First-principles data

formula & symmetry & case & functional & result \\
\hline
MnRb2Cl5Br & I4mm & - & r2SCAN+rVV10 & max. atomic spin moment ms 3.035 μ_B \\
Ag2CaS2 & P-3m1 & - & SOGGA & theoretical band gap 0.7 eV \\
ordered Cs1.5Rb0.5LiP & Pm & -1.5% [100] uniaxial strain & HSE06 hybrid DFT & theoretical lowest direct bandgap 1.612 eV \\
LaNa2O6I & R-3 & (11-20)-plane biaxial strain: +2% & DFT (PBEsol) & V/N 14 Å^3/atom \\
LiO8 & Cm & P = 3 GPa & r2SCAN meta-GGA & V/N 10 Å^3/atom \\
AlBNP & Pmm2 & +2.4% [001] uniaxial strain & OFR2 & V/N 11 Å^3/atom \\
In2YSi2 & I4/mmm & on the lattice of Mg2YSi2 & r2SCAN meta-GGA & ρ0 × λ (∥ c) 5.856 10⁻¹⁶ Ω m² \\
Cu4W & C2/m & - & optB88-vdW & V/N 13 Å^3/atom \\